{"compound": "GaPOSe₃", "space_group": "#1", "method": "r2SCAN meta-GGA", "static dielectric constant": 8}
{"compound": "Ca₆FeN₅", "space_group": "#193", "method": "r2SCAN and HSE06", "highest polar longitudinal frequency [cm-1]": 748}
{"compound": "BaMgTe₂O₇", "space_group": "#40", "method": "r2SCAN meta-GGA", "mean phonon frequency (Ba) [cm-1]": 96, "mean phonon frequency (Mg) [cm-1]": 336, "mean phonon frequency (Te) [cm-1]": 217, "mean phonon frequency (O) [cm-1]": 438}
{"compound": "β-GaS", "space_group": "#194", "method": "r2SCAN+rVV10", "mean on site force constant (Ga) [N/m]": 170, "mean on site force constant (S) [N/m]": 153}
{"compound": "LiZrSe₂", "space_group": "#164", "method": "r2SCAN meta-GGA", "formation energy [eV/atom]": -1.6}
{"compound": "Sr₄Mn₃O₁₀", "space_group": "#64", "method": "r2SCAN+U", "highest phonon frequency [cm-1]": 840, "mean phonon frequency [cm-1]": 336, "Debye temperature of the mean phonon frequency [K]": 645, "widest phonon gap [cm-1]": 0, "zero point energy [meV/atom]": 62.5, "isochoric specific heat at 298 K [J/(g K)]": 0.492}
{"compound": "Sr₅Nb₄O₁₅", "space_group": "#165", "method": "r2SCAN meta-GGA", "remark": "without LO-TO splitting", "highest zone-center phonon [cm-1]": 850}
{"compound": "LaCu₃S₃", "space_group": "#148", "method": "r2SCAN meta-GGA", "mean on site force constant (La) [N/m]": 130, "mean on site force constant (Cu) [N/m]": 47, "mean on site force constant (S) [N/m]": 123}
{"compound": "double perovskite LiLa₂NbO₆", "method": "r2SCAN meta-GGA", "nearest neighbours (Nb–O) [Å]": 1.98, "nearest neighbours (Li–O) [Å]": 2.14, "nearest neighbours (La–O) [Å]": 2.39}
{"compound": "Zn₂GeSiAs₄", "space_group": "#82", "system": "calculated at 300 K", "method": "r2SCAN meta-GGA", "lattice thermal conductivity within one 100 nm grain (a) [W/(m K)]": 7.7, "lattice thermal conductivity within one 100 nm grain (b) [W/(m K)]": 7.7, "lattice thermal conductivity within one 100 nm grain (c) [W/(m K)]": 6.3}
{"compound": "Ba₄P₂O", "space_group": "#64", "system": "O(1s) photoemission peak, reference: IrO2, in space group 136", "method": "r2SCAN meta-GGA", "binding energy from the valence band top [eV]": 528.42, "binding energy shift [eV]": -1.58, "initial state part of the shift [eV]": -2.52, "screening part of the shift [eV]": 0.94}
{"compound": "Ba₂ZnAs₂", "space_group": "#72", "method": "r2SCAN+rVV10", "isochoric specific heat at 298 K [J/(g K)]": 0.248}
{"compound": "GdBi2O4Cl", "space_group": "P4/mmm", "method": "r2SCAN meta-GGA", "energy above hull [meV/atom]": 0.0, "cohesive energy [eV/atom]": 4.85, "density [g/cm³]": 8.23, "formation energy with spin-orbit coupling [eV/atom]": -2.082}
{"compound": "kyawthuite (BiSbO₄)", "system": "calculated at 300 K", "method": "r2SCAN meta-GGA", "lattice thermal conductivity [W/(m K)]": 4.6, "isotopically pure lattice thermal conductivity [W/(m K)]": 4.7, "lattice thermal conductivity in 100 nm grains [W/(m K)]": 3.1, "lattice thermal diffusivity [mm²/s]": 1.9, "isochoric heat capacity [MJ/(m³ K)]": 2.40, "heat capacity weighted anharmonic linewidth percent of frequency": 1.9}
{"compound": "Bi2Sb2Te3Se3", "space_group": "R3m", "method": "r2SCAN+rVV10 and r2SCAN", "mean electronic permittivity": 22.66}
{"compound": "hexagonal BaTiS3", "space_group": "P63/mmc", "system": "electrons", "method": "HSE06 + spin-orbit coupling", "highest power factor over relaxation time (300 K) [×10¹⁰ W/(m K² s)]": 5.6, "highest power factor over relaxation time (600 K) [×10¹⁰ W/(m K² s)]": 15, "highest power factor over relaxation time (900 K) [×10¹⁰ W/(m K² s)]": 25}
{"compound": "LiHoO₂", "space_group": "#14", "system": "calculated at 600 K", "method": "r2SCAN meta-GGA", "median free path (heat carriers) [nm]": 19, "median speed (heat carriers) [km/s]": 2.7, "median lifetime (heat carriers) [ps]": 6.4}
{"compound": "MgZrNi₂Bi₂", "space_group": "#122", "method": "r2SCAN meta-GGA", "largest longitudinal e [C/m²]": 0.06, "largest longitudinal d [pC/N]": 0.6, "largest shear d [pC/N]": 2.0, "size of hydrostatic d [pC/N]": 0.0, "largest longitudinal g [mV m/N]": 2.1, "largest thickness coupling k2 [%]": 0.0}
{"compound": "CaBiO(CO₃)F", "space_group": "#54", "system": "hole transport", "method": "r2SCAN + spin-orbit coupling", "remark": "The holes are so heavy that they may hop rather than move in bands, which the calculation assumes", "Seebeck coefficient at 600 K (doping 1e+18 per cm³) [μV/K]": 835, "Seebeck coefficient at 600 K (doping 1e+19 per cm³) [μV/K]": 636, "Seebeck coefficient at 600 K (doping 1e+20 per cm³) [μV/K]": 438, "Seebeck coefficient at 600 K (doping 1e+21 per cm³) [μV/K]": 238}
{"compound": "SrCa₂S₃", "space_group": "#71", "method": "r2SCAN meta-GGA", "strongest infrared line [cm-1]": 221, "strongest infrared line's intensity [km/mol]": 691, "total infrared intensity [km/mol]": 2482, "highest polar longitudinal frequency [cm-1]": 333}
{"compound": "CaLa2GeO6", "space_group": "R-3", "method": "HSE06 hybrid DFT", "electronic permittivity": 4.08, "refractive index": 2.02, "birefringence": 0.058, "reflectance below the gap": 0.114, "electronic polarisability [Å³ per formula unit]": 15.9}
{"compound": "rutile MgF₂", "space_group": "#136", "method": "r2SCAN meta-GGA", "thermal expansion at 300 K (a) [ppm/K]": 8.0, "thermal expansion at 300 K (b) [ppm/K]": 8.0, "thermal expansion at 300 K (c) [ppm/K]": 13.4, "observed": "linear thermal expansion coefficient = 8.9 10⁻⁶/K (in the basal plane, 300 K), linear thermal expansion coefficient = 14.2 10⁻⁶/K (along c, 300 K)"}
{"compound": "defect chalcopyrite HgAl₂Se₄", "space_group": "#82", "system": "calculated at 300 K", "method": "r2SCAN meta-GGA", "cubic forces at classical thermal displacements percent of harmonic": 19, "four phonon percent of heat carrying phonons scattering": 15, "tunnelling percent of conductivity": 3}
{"compound": "Ba₂SrGa₂As₄", "space_group": "#12", "method": "HSE06 + spin-orbit coupling", "undoped Seebeck coefficient (third, 300 K) [μV/K]": 186, "undoped Seebeck coefficient (third, 600 K) [μV/K]": 91, "undoped Seebeck coefficient (third, 900 K) [μV/K]": 60}